First-principles data

According to MACE-MPA-0 (machine-learned potential), a Bi-on-Sn substitution (BiSn) in Sn₃TiS₇Se in R3m, #160 (site fraction 1/6) has a ΔE_sub of 0.9 eV. At the PBEsol level, a Cl-on-O substitution (ClO) (site 1 of 3) in Co₃Ca₂O₈ in C2/m, #12 (site fraction 1/16) shows a ΔE_sub of 1.7 eV. According to PBEsol, a Br-on-S substitution (BrS) (6-fold site) in Nb₃S₄ in P6₃/m, #176 (site fraction 1/16) has a ΔE_sub of 2.0 eV. At the PET-OMat-S+D3(BJ) (machine-learned potential) level, Ta substituting for Hf (site 2 of 2) in Hf4ZrS10 in P-3m1 (1 in 12) shows a ΔE_sub of 1.9 eV. At the HSE06 level, a Ca-on-Sn substitution (CaSn) in L12 SnNi₃ in Pm3̄m, #221 (site fraction 1/8) shows a ΔE_sub of 1.8 eV. According to r²SCAN, a Mo-on-Ti substitution (MoTi) in RuTi₂ in I4/mmm, #139 (site fraction 1/18) has a ΔE_sub of 0.3 eV. According to vdW-DF2, a Ru-on-Ir substitution (Ru_Ir) (site 3 of 4) in CoIrV₂Ge₂ in Pm, #6 (site fraction 1/8) (remark: doubtful: it includes the strain energy of another functional's geometry) has a ΔE_sub of 1.0 eV. According to r2SCAN+rVV10, Ba substituting for Sr in SrHg3 in P63/mmc (1 in 6) (remark: doubtful: it includes the strain energy of another functional's geometry) has a ΔE_sub of -0.1 eV. At the PBEsol level, Ti substituting for Pt (next to 2 Cu and 10 Pt) in Pt7Cu in Fm-3m (1 in 28) shows a ΔE_sub of -3.3 eV. According to r2SCAN+SOC, Al substituting for Ti in A15 Ti3Ir in Pm-3n (1 in 24) has a ΔE_sub of -0.4 eV. According to PBEsol, a Li-on-Bi substitution (LiBi) in Bi₂Si₃O₉ in P6₃/m, #176 (site fraction 1/4) has a ΔE_sub of 2.5 eV. At the LDA level, Li substituting for Zr in cubic BaZrO3 in Pm-3m (1 in 8) (remark: doubtful: it includes the strain energy of another functional's geometry) shows a ΔE_sub of 11.5 eV. At the r2SCAN+D3(BJ) level, a H-on-O substitution (HO) in Ca₄AsBiO in I4mm, #107 (site fraction 1/5) shows a ΔE_sub of 6.0 eV. At the r2SCAN+rVV10 level, a Ca-on-Ti substitution (CaTi) in 1T-titanium diselenide (site fraction 1/9) shows a ΔE_sub of 1.2 eV. According to MS-PBEl, an Au-on-Ag substitution (AuAg) in Ag₂K₃F₇ in Ccce, #68 (site fraction 1/4) (remark: doubtful: it includes the strain energy of another functional's geometry) has a ΔE_sub of 0.9 eV. According to r2SCAN+D3(BJ)-ATM, an In-on-Ga substitution (InGa) (site 2 of 3) in AlGa₅Sb₆ in Pmm2, #25 (site fraction 1/10) has a ΔE_sub of 0.1 eV.